First-principles data

According to r2SCAN+rVV10, Ti2PdIn (P4/mmm) has a N(E) within ~0.4 eV of EF of 1.093 states/eV per atom.
According to HSE03+SOC, Hf substituting for Zr (14-fold site) in MgZr6N (P-1) (1 in 18) has a N(E) within ~0.4 eV of EF of 0.739 states/eV per atom.
At the BEEF-vdW level, Ge substituting for Ga (Ge_Ga) (next to 8 Ga, 2 La and 2 Sc) in LaScGa6 (P4/mmm) (1 in 24) shows a N(E) within ~0.4 eV of EF of 0.460 states/eV per atom.
According to DFT (r2SCAN), Ag substituting for Pd (Ag_Pd) (site 1 of 2) in TiAl3-type Pd3In (1 in 24) has a N(E) within ~0.4 eV of EF of 0.419 states/eV per atom.
According to rev-vdW-DF2, AuSn2 (C2/c) has a N(E) within ~0.4 eV of EF of 0.440 states/eV per atom.
At the DFT-PBEsol level, Al substituting for Zn in La6ZnBi2 (P-62m) (16.7% Al) (remark: doubtful: the cells may differ in a second way, such as a distortion that only some of them made, so their differences needn't come from the stated change) shows a N(E) within ~0.4 eV of EF of 1.182 states/eV per atom.
According to DFT-PBEsol, Al substituting for Co (Al_Co) in Ir3Co (P-6m2) (1 in 9) has a N(E) within ~0.4 eV of EF of 1.123 states/eV per atom, a DOS spin polarization near EF of -0.55 %, a total magnetization of the cell of 13.86 μB and a maximum site-projected spin moment of 1.634 μB.
At the r2SCAN+SOC level, Zn substituting for Au (Zn_Au) in Sr2AuGe3 (Fmmm) (1 in 4) shows a N(E) within ~0.4 eV of EF of 0.241 states/eV per atom.
According to DFT-PBEsol, the neutral Te vacancy (V_Te) in Ti2Te (I4/mmm) (27-atom cell) has a N(E) within ~0.4 eV of EF of 1.091 states/eV per atom.
According to r2SCAN+SOC, Br substituting for Te (Br_Te) (site 3 of 3) in La6GeTe5 (C2/m) (1 in 15) has a N(E) within ~0.4 eV of EF of 0.565 states/eV per atom.
At the rMS-RPBEl level, Mn3Fe4 (R3) shows a N(E) within ~0.4 eV of EF of 0.994 states/eV per atom, a DOS spin polarization near EF of 43.03 % and a maximum site-projected spin moment of 2.302 μB.
At the DFT (LDA) level, O substituting for N (O_N) (next to 6 Ta) in Ta2NbN3 (Amm2) (6.67% O) shows a N(E) within ~0.4 eV of EF of 0.101 states/eV per atom.
At the r2SCAN+SOC level, the neutral C vacancy (V_C) (next to 6 Ti) in Hf2Ti3Al2C3 (R-3m) (40-atom cell) shows a N(E) within ~0.4 eV of EF of 0.374 states/eV per atom.
According to DFT-PBEsol, Ca substituting for La in LaPd5P (P4/mmm) (1 in 4) has a N(E) within ~0.4 eV of EF of 0.332 states/eV per atom.
At the DFT-PBEsol level, the neutral Zr vacancy (V_Zr) in ScZr2Al (P4/mmm) (32-atom cell) shows a N(E) within ~0.4 eV of EF of 0.996 states/eV per atom.
According to DFT (r2SCAN), Ti substituting for Mn (Ti_Mn) in V3MnGa2C2 (P3m1) (1 in 4) has a N(E) within ~0.4 eV of EF of 0.529 states/eV per atom, a DOS spin polarization near EF of 1.43 % and a maximum site-projected spin moment of 2.690 μB.
According to DFT-PBEsol, SrNiSnGe2 (I4mm) has a N(E) within ~0.4 eV of EF of 0.358 states/eV per atom.
According to HSE06+D3(BJ), As substituting for Se (As_Se) (next to 1 Mo and 2 Nb) in NbMo3S6Se2 (Pm) (1 in 4) has a N(E) within ~0.4 eV of EF of 0.179 states/eV per atom.
According to DFT (r2SCAN), a neutral Al-on-Yb antisite (20-fold site) in YbCuAl2 (C2/m) (36-atom cell) has a N(E) within ~0.4 eV of EF of 0.364 states/eV per atom.
According to AM05, a neutral U-on-Ni antisite in UNi4Al (F-43m) (24-atom cell) has a N(E) within ~0.4 eV of EF of 1.376 states/eV per atom.
At the DFT (r2SCAN) level, In substituting for Ge in Co2AlGe (P4/mmm) (1 in 8) (remark: doubtful: the cells may be in different spin or electronic states, so their differences needn't come from the stated change) shows a N(E) within ~0.4 eV of EF of 0.308 states/eV per atom.
According to DFT-PBEsol, a neutral Ru-on-Ir antisite (Ru_Ir) (14-fold site) in RuIr2NiAl4 (P4mm) (32-atom cell) has a N(E) within ~0.4 eV of EF of 0.270 states/eV per atom.
According to AM05, AgSbS3 (C2/m) has a N(E) within ~0.4 eV of EF of 0.415 states/eV per atom.
According to r2SCAN+SOC, HfTa2Rh3Zn6 (Cmm2) has a N(E) within ~0.4 eV of EF of 0.450 states/eV per atom and a ΔE_mix vs. P4mm TaRhZn2 and P4mm HfRhZn2 of 8.108 meV per atom.
At the r2SCAN-L level, HfCoGe (P4/nmm) shows a N(E) within ~0.4 eV of EF of 0.669 states/eV per atom.
According to hybrid DFT (HSE06), Ta4RhCo (P4/mcc) has a N(E) within ~0.4 eV of EF of 0.625 states/eV per atom.
At the HLE17 level, La2Au4Al3Si (P-4m2) shows a N(E) within ~0.4 eV of EF of 0.965 states/eV per atom.
At the HSE12 level, MgAuSb (I-4m2) (under -2% of biaxial strain in the (001) plane) shows a N(E) within ~0.4 eV of EF of 0.091 states/eV per atom.
According to rMS-RPBEl, a neutral native Na interstitial (Na_i) in NaBa3Ru2O9 (P-3m1) (30-atom cell) has a N(E) within ~0.4 eV of EF of 0.584 states/eV per atom.
According to DFT-PBEsol, Ti10NiSnSb4 (C2) has a N(E) within ~0.4 eV of EF of 1.043 states/eV per atom.
According to HSEsol, a neutral Hf vacancy (12-fold site) in Hf2Zr2O (P4/mmm) (40-atom cell) has a N(E) within ~0.4 eV of EF of 0.578 states/eV per atom.
At the DFT-PBEsol level, a neutral Ni-on-Sb antisite (Ni_Sb) (5-fold site) in La2Pd4NiSb3 (P-4m2) (30-atom cell) shows a N(E) within ~0.4 eV of EF of 0.804 states/eV per atom.